Calculated properties

Calculations on the gas-phase ion-pair formation e⁻ + Ir(C5Me5)(C2H4) → Ir(C5Me5)⁻ + C2H4⁺ + e⁻ with PBE0-D3(BJ)//ωB97X-D3(BJ) (remark: not checked against measurements) yield a thermochemical onset at 0 K of 12.44 eV.